{"formula": "Ni7Au2", "sg": "P-31m", "case": "Pt substituting for Ni (next to 6 Au and 6 Ni), 1 in 21", "xc": "PBEsol", "remark": "doubtful", "net spin moment of the cell [μB]": 12.3}
{"formula": "W3MoS3Te5", "sg": "P1", "case": "neutral hydrogen interstitial (H_i), 24-atom cell, from the pure elements", "xc": "HSE06", "remark": "doubtful: it includes the strain energy of another functional's geometry", "defect formation energy [eV]": 1.0}